{"compound": "Ca5Au2Ga2", "space_group": "Cmce", "method": "r2SCAN", "permittivity at 633 nm (ε1)": -7.4, "permittivity at 633 nm (ε2)": 15}